r2SCAN+rVV10 on rev-vdW-DF2 geometries gives an ordered monolayer of the amine C4H11N (R-NH2 → RNH2*, R = butyl) on pristine (110) face of RuAl (packing density 5.32 molecules/nm², 2 per supercell) (remark: this kind of calculation missed its lab check; r2SCAN+rVV10's magnetism here may be an artefact; such changes were mostly too negative; its size may be too small, as electrons may leak into the layer) a coating-induced work function change of -3.22 eV.
ωB97X-D3(BJ) gives the pre-reaction complex of the gas-phase ligand exchange GaH$_{2}$(CH$_{3}$) + BH$_{3}$ → GaH$_{3}$ + BH$_{2}$CH$_{3}$ (singlet spin state) a ΔS with respect to the free reactants at 298 K and 1 bar of -146.7 J/(mol K), an additional inter-reactant Ga–B bond distance of 2.20 Å, an order of the additional gallium-boron bond between the two reacting species from Mayer analysis of 0.35, an additional inter-reactant H–B bond distance of 1.29 Å, an order of the additional hydrogen-boron bond between the two reacting species from Mayer analysis of 0.53 and a net charge of the first reactant fragment from Hirshfeld population analysis of 0.23 e.
r2SCAN on r2SCAN+rVV10 geometries predicts that a surface Mo atom (bonded to O, H and 10 Mo; 1.2 Å below the adsorbate-free surface's top heavy atom) beside the adsorbed product of the step SiH3(NiPr2) → SiH3* + NiPr2* on Mo(110) with half a monolayer of O adsorbed at three-fold hollows in a (2×1) pattern (adsorbed at a surface density of 0.89 × 10¹⁴ per cm²) (remark: the product may have lower forms) has a ground-state Bader charge of Mo of 0.38 e and a q$_{Bader}$(Mo) with the core hole (hole charge included) of -0.07 e.
B3LYP-D4/C-PCM gives the first transition state in the aqueous cleavage of the Si-O bond of Si(CH2CH2CF3)(OH)2-OSiH3 (a cluster model of a low-k film or a silane's monolayer) by water (3 further explicit waters, in pure water, associative path; at this point: Si-O forms and 2 H transfers) a Si–O_LG distance (LG: leaving group) of 1.760 Å, a magnitude of the imaginary wavenumber of 716 cm^-1, a length of the partially formed Si-O bond of 1.838 Å and an angle between the incoming and leaving groups at the reaction center of 173 degrees.
r2SCAN ΔSCF predicts that an O atom (of a hydroxyl; neighbours In at 2.10 Å (which has 6 O), In at 2.11 Å (5 O), In at 2.25 Å (6 O); H at 0.991 Å; 0.99 Å from the defect) at interstitial H (charge +1; as a hydroxyl; nearest metals In at 2.3 Å, In at 2.6 Å, In at 2.7 Å, In at 2.9 Å and In at 3.3 Å) in amorphous In-Ga-Zn oxide (In:Ga:Zn = 3:1:1) (remark: a learned potential made the glass; includes a lasting rearrangement of the glass; without the cell's charged background, about 0.2 eV higher per unit of positive charge) has a ΔE$_{B}$(O 1s) with respect to the pristine-film O average of 1.34 eV.
HSE06 on r2SCAN geometries gives an O atom (bonded to 1 In and 2 Ga; 3.32 Å from the defect) at interstitial H (charge +1; as a hydroxyl; nearest metals Ga at 2.3 Å, Zn at 2.5 Å, Ga at 2.7 Å, In at 2.7 Å and Ga at 3.0 Å) in In-Ga-Zn oxide (amorphous, 3:2:1 metal atomic ratio) (remark: such values missed their lab check; a learned potential made the glass) a NQCC C_Q for ¹⁷O of 5.33 MHz.
RPBE on r2SCAN+rVV10 geometries predicts that a shorted capacitor of tetragonal (P4mm) PbZr0.5Ti0.5O3 (001) between Cr(001) electrodes (17 cation planes thick, ending in (Zr,Ti)O2, ordered alloy, bcc Cr strained to fit the film, abrupt single-domain model) (remark: the same calculation in HSE06 missed its lab check; carriers spilled into the film in r2SCAN+rVV10, so barriers and fields reflect a pinned band edge, not the interface) has an electron injection barrier at the electrode from which the polarization points away of 0.52 eV, an electron injection barrier at the electrode to which the polarization points of -0.10 eV, a Φ$_{p}$ (P pointing away from the interface) of 1.98 eV and a hole Schottky barrier height with polarization pointing toward the interface of 2.60 eV.
transition-state theory with Eckart tunneling on r2SCAN-D4//ωB97X-D3(BJ) gives GeH$_{3}$I + HI → GeH$_{2}$I$_{2}$ + H$_{2}$ (gas-phase protonolysis) (remark: the same calculation in ωB97M-V missed its lab check on rates) a log10 of the high-pressure-limit rate constant (cm³ molecule⁻¹ s⁻¹) at 100 °C of -31.0, a log10 of the high-pressure-limit rate constant (cm³ molecule⁻¹ s⁻¹) at 200 °C of -27.1, a log10 of the high-pressure-limit rate constant (cm³ molecule⁻¹ s⁻¹) at 300 °C of -24.6 and a log10 of the high-pressure-limit rate constant (cm³ molecule⁻¹ s⁻¹) at 400 °C of -22.8.
RPBE on r2SCAN geometries predicts that substitutional Sb on the C site (Sb$_\text{C}$) in Ta$_{2}$AlC (space group P6$_{3}$/mmc) (remark: not checked against measurements) has a heat of solution of antimony (references: bulk Sb, diamond-phase carbon) of 8.78 eV.
r2SCAN+rVV10 predicts that substitutional Be on the Hf site (Be$_\text{Hf}$) in CdI2-type HfS$_{2}$ has a beryllium Bader net charge at a total defect charge of 0 of 1.68 e and a beryllium Bader net charge at a total defect charge of -2 of 1.69 e.
r2SCAN+rVV10 predicts that a single H adatom on bare MgO(100) has a nearest-neighbour distance to O at the saddle point for the most facile hop of 1.40 Å, an adatom z coordinate at the saddle point of the easiest hop, with the clean surface's topmost atom at z = 0 of 1.38 Å, a QTAIM (Bader) charge at the saddle point of the lowest-barrier hop of -0.17 e and an absolute Hirshfeld spin moment of the adatom at the saddle point of the easiest hop of 0.42 Bohr magnetons.
harmonic transition-state theory on rev-vdW-DF2 gives the reaction CH3CH2CH2C* → CH3CH2CHC* + H* on Al-terminated Ni2Al3(10-11) (remark: this method missed its lab check on barriers) a log10 of the rate constant of the forward reaction in s⁻¹ at 200 °C of 3.0, a log10 of the rate constant of the forward reaction in s⁻¹ at 300 °C of 4.8, a log10 of the rate constant of the forward reaction in s⁻¹ at 400 °C of 6.0 and a log10 of the site-normalized backward rate constant in s⁻¹ at unit coverages, 300 °C of 6.0.
PBE0-D3(BJ)//ωB97X-D3(BJ) predicts that the reactant complex of the gas-phase insertion Mo((CH3)3CN)2Cl2 + SiF2 → Mo((CH3)3CN)2(SiClF2)Cl (singlet spin state) (remark: not checked against measurements) has a ΔH_298 with respect to the isolated reactants of -28.9 kJ/mol.
GGA-PBEsol predicts that one adsorbed zirconium atom at a step with a triangular microfacet (B type) on the (111) surface of rhodium has a nearest-neighbor Rh distance at the step foot of 2.53 Å, an adatom Bader charge at the step's foot of 1.40 e and an absolute value of the Hirshfeld magnetic moment at the step's foot of 0.00 Bohr magnetons.
r²SCAN gives an O atom (bonded to 1 In, 1 Ga and 2 Zn; 2.97 Å from the defect) at interstitial H (charge +1; as a hydroxyl; nearest metals Zn at 2.3 Å, Zn at 2.5 Å, Zn at 2.8 Å, Ga at 3.1 Å and Zn at 3.1 Å) in In-Ga-Zn oxide (amorphous, 3:1:2 metal atomic ratio) (remark: not checked against measurements; a learned potential made the glass; without the cell's charged background, about 0.2 eV higher per unit of positive charge; with the core hole its sign may differ) an O 1s binding energy shift without final-state effects, relative to the O average in the defect-free film of 0.39 eV and an initial-state ΔBE(O 1s) vs. the same atom without the defect of -0.19 eV.
PBEsol on HSE06 geometries gives substitutional Al on the Ga site paired with substitutional Ca on the Ga site (Al$_\text{Ga}$–Ca$_\text{Ga}$) in beta-Ga$_{2}$O$_{3}$ (space group C2/m) (charge +1, spin 1, on the Ga site with 6 O at a mean 2.00 Å and the Ga site with 6 O at a mean 2.00 Å, about C1 symmetry, nucleus: O with 2 Ga at 1.90 to 2.07 Å and 1 Ca at 2.31 Å, with the most spin) a ¹⁷O A$_{iso}$ of -12.5 MHz, a ¹⁷O dipolar hyperfine coupling T (A∥ = a$_{iso}$ + 2T) of -39.4 MHz, an eQV_zz/h at the ¹⁷O nucleus of -7.31 MHz and a Voronoi spin population of the atom of 0.540 electrons.